Mobile electrons in AgY2F7 in R-3m was studied in r²SCAN with spin–orbit coupling, where its Seebeck coefficient at 900 K (doping 1e+18 per cm³) equals -616 μV/K, its Seebeck coefficient at 900 K (doping 1e+19 per cm³) equals -418 μV/K, its Seebeck coefficient at 900 K (doping 1e+20 per cm³) equals -224 μV/K and its Seebeck coefficient at 900 K (doping 1e+21 per cm³) equals -56 μV/K.

MgSiS3 in P21/m was studied in r²SCAN+rVV10, where its mean phonon frequency (Mg) equals 235 cm-1, its mean phonon frequency (Si) equals 381 cm-1 and its mean phonon frequency (S) equals 250 cm-1.